tetragonal MnNaSb (P4/nmm) / AM05 (remark: not the ground state) / net magnetization: 1.33 Bohr magnetons per atom